First-principles data

| Formula | Symmetry | Case | Functional | Result |
|---|---|---|---|---|
| Rh-Pd-Al compound Rh2PdAl3 | P4/mmm, tetragonal | - | optB88-vdW | density of states within about 0.2 eV of the Fermi energy 0.342 states/eV per atom |
| HfZrN2 | P63/mmc | - | rSCAN | density of states within about 0.2 eV of the Fermi energy 0.066 states/eV per atom |
| TiNbGe | P-62m | - | GGA-PBEsol | density of states within about 0.2 eV of the Fermi energy 0.755 states/eV per atom; Hill-averaged shear modulus GH 84.56 GPa; isotropic Young's modulus in the Voigt–Reuss–Hill (VRH) scheme 218.1 GPa; C11 279.3 GPa; C12 114.8 GPa; C13 130.8 GPa |
| WZr2TiN4 | Pmm2 | - | GAM | density of states within about 0.2 eV of the Fermi energy 0.426 states/eV per atom |
| SrPdSb | P63/mmc | - | HSE06 hybrid DFT | density of states within about 0.2 eV of the Fermi energy 0.629 states/eV per atom |
| platinum zinc nitride (Pt6Zn2N) | Fm-3m, cubic | on the lattice of Ni6Zn2N | HSE06 hybrid DFT | density of states within about 0.2 eV of the Fermi energy 0.384 states/eV per atom |
| rhenium niobium boride (ReNbB2) | Amm2, orthorhombic | - | GGA-PBEsol | density of states within about 0.2 eV of the Fermi energy 0.437 states/eV per atom; avg. Fermi velocity vF 5.792 10⁵ m/s; Hill-averaged shear modulus GH 176.9 GPa; isotropic Young's modulus in the Voigt–Reuss–Hill (VRH) scheme 449.2 GPa; VRH Poisson's ratio 0.270; longitudinal sound speed in the polycrystalline material 6.852 km/s |
| In | I4/mmm | - | vdW-DF3-opt2 | density of states within about 0.2 eV of the Fermi energy 0.439 states/eV per atom; avg. Fermi velocity vF 15.01 10⁵ m/s |
| TiAu5 | Cmmm | - | r2SCAN+rVV10 | density of states within about 0.2 eV of the Fermi energy 0.546 states/eV per atom; spin polarization near EF 26.50 %; largest single-site spin moment (m_max) 0.786 μB |
| ordered MoGe0.5Si1.5 | Cm, monoclinic | - | r2SCAN meta-GGA | density of states within about 0.2 eV of the Fermi energy 0.075 states/eV per atom; intraband plasma frequency ωp (isotropic average) 2.250 eV; directionally averaged resistivity–mean free path product 59.74 10⁻¹⁶ Ω m² |
| Nb2TiSiC4 | P3m1 | +2.4% uniaxial strain along [11-20], other dimensions held | MS1 | density of states within about 0.2 eV of the Fermi energy 0.446 states/eV per atom; E(ε) − E(0) 6.203 meV/atom; uniaxial tensile stress (negative in compression) 6.504 GPa |
| barium silver oxide (BaAgO2) | Cmmm, orthorhombic | on the lattice of SrAgO2 | SCAN | density of states within about 0.2 eV of the Fermi energy 0.359 states/eV per atom |